DFT results

r2SCAN+U+rVV10 gives Cl₁₂Cu₅Mo (C2/m, monoclinic) a density of states at the Fermi level of 0.32 per eV per atom. r²SCAN predicts that Ba2Sr8Pd (P-1) has a shortest Sr–Pd distance of 3.01 Å, a nearest-neighbour Sr–Sr distance of 4.22 Å and a shortest Ba–Sr distance of 4.36 Å. r²SCAN predicts that Ac₂Ba₃N₆Pu (C2/m, monoclinic) has an effective density of states in the valence band at room temperature of 2e+19 cm^-3, a splitting between the top valence band and the next same-spin band of 0.39 eV and a magnitude of the VBM offset between spin channels of 0.40 eV. r²SCAN gives NiY₃Zn₃ (Imm2, orthorhombic) an E_form of -0.38 eV atom⁻¹.